When the (011) surface of RbPrCdS3 [Cmcm] is calculated with r²SCAN+rVV10, the surface energy σ is 0.52 J m⁻². We ran PBEsol on a (10-3) slab of Al3MgGeN5 [P2_1, #4] and found that its surface energy σ is 2.04 J m⁻². We ran r2SCAN on the (111) surface of half-Heusler MnIrSb [F-43m] and found that its surface energy σ is 1.13 J m⁻². We ran r²SCAN+rVV10 on the (11-1) surface of TiNb2 [P21/m] and found that its surface energy σ is 2.43 J m⁻². We ran r2SCAN on a (11-20) slab of InCu4B6Se6 [R-3, #148] (remark: perhaps lowered by a distortion) and found that its surface energy σ is 0.48 J m⁻². We ran r2SCAN on a (001) slab of Al2Pd2Ba [P4/nmm, #129] and found that its surface energy σ is 0.85 J m⁻². When a (211) slab of GaIn2Mg5 [I4/mcm, #140] is calculated with r2SCAN, the surface energy σ is 0.65 J m⁻². We ran r2SCAN on a (01-15) slab of Tb4Ba3O9 [R32, #155] and found that its surface energy σ is 1.02 J m⁻². When a (031) slab of OF2 [Imm2, #44] is calculated with r²SCAN+rVV10, the surface energy σ is 0.10 J m⁻². We ran r2SCAN on a (01-13) slab of LaBa2As2Br [P-3m1, #164] and found that its surface energy σ is 0.42 J m⁻². When a (01-11) slab of Pt2Re [P-3m1, #164] is calculated with LDA, the surface energy σ is 2.29 J m⁻². When a (213) slab of Cu2MgSi2 [I4/mmm, #139] is calculated with PBEsol, the surface energy σ is 1.22 J m⁻².